Simulation summary

| Compound | System | Functional | Remark | Result |
|---|---|---|---|---|
| amorphous HfO2 bearing 6.7 OH groups per square nanometer | Cl atom (bonded to Si; one of 3 alike) of intact adsorbed Si2Cl6, surface coverage 0.84 nm⁻² | PBEsol ΔSCF on r2SCAN+rVV10 geometries | its lab check passed, but had no case like this; one small patch, and a learned potential made the glass; at best metastable, as a reacted form is lower | Cl 2p3/2 core ionization energy (relative to the vacuum level of the surface with no adsorbate, calibrated using one experimental peak) 203.83 eV |
| hydroxylated α-quartz SiO2(0001) (9.7 geminal OH/nm²) | Cl atom (bonded to In; one of 3 alike) of intact adsorbed InCl3, surface coverage 0.70 nm⁻² | r2SCAN ΔSCF on r2SCAN+rVV10 geometries | its lab check passed, but had no case like this | Cl 2p3/2 core ionization energy (relative to the vacuum level of the surface with no adsorbate, calibrated using one experimental peak) 204.54 eV |
| pristine TiN (100) facet | Cl atom (in Cl3Zr; bonded to Zr, and to Ti of the surface; one of 3 alike) of the adsorbed product of the step ZrCl4 → ZrCl3* + Cl*, surface coverage 0.86 nm⁻² | RPBE ΔSCF on r2SCAN+rVV10 geometries | its lab check passed, but had no case like this; the product may have lower forms | Cl 2p3/2 core-level binding energy relative to EF (calibrated against one experimental peak) 199.51 eV |
| bare NiSi(010), in the setting Pnma, whose b is the shortest axis | Cl atom (bonded to Al, and to Si of the surface) of intact adsorbed AlMeCl2, coverage 0.89 per nm² | PBEsol ΔSCF on r2SCAN+rVV10 geometries | its lab check passed, but had no case like this; the thin slab distorts; the surface is metastable, as it has a lower form; at best metastable, as a reacted form is lower | Cl 2p3/2 core-level binding energy relative to EF (calibrated against one experimental peak) 199.48 eV |